Computed values

WZrGe2 (P4/mmm), under 5 GPa by SCAN => DOS near E_F (about ±0.2 eV) 0.603 states/eV per atom, average band velocity magnitude at E_F 4.515 10⁵ m/s
AgIn (Pm), -1.6% equibiaxial strain in (001) by PBEsol => calculated E_g 0.00 eV
GeSi3C3Sn (Cm), +0.5% biaxial strain in the (100) plane by LAK => DOS near E_F (about ±0.2 eV) 0.043 states/eV per atom
WSiC2 (P3m1) by PET-MAD-S 1.6 (machine-learned potential) (remark: without LO-TO splitting) => highest phonon wavenumber at q = 0 (without LO–TO splitting) 832 cm⁻¹